First-principles data

[PBEsol] intermetallic Ti4CoNi3 (Cm, monoclinic): cell volume per atom = 13.1 Å3/atom
[PBEsol] intermetallic RhCo7 (Fm-3m, cubic), (001)-plane biaxial strain: +1.5%: cell volume per atom = 11.1 Å3/atom